{"compound": "BeInAlSe4", "space_group": "I-4", "method": "BEEF-vdW", "lowest zone-centre optic mode frequency (negative when imaginary) [cm-1]": 78.60}
{"compound": "Ga3AlP2Bi2", "space_group": "Amm2", "method": "r2SCAN", "lowest zone-centre optic mode frequency (negative when imaginary) [cm-1]": 32.99, "κl,avg (300 K) [W/(m·K)]": 13.03, "mean κ_lat of the monoisotopic crystal at room temperature [W/(m·K)]": 13.13}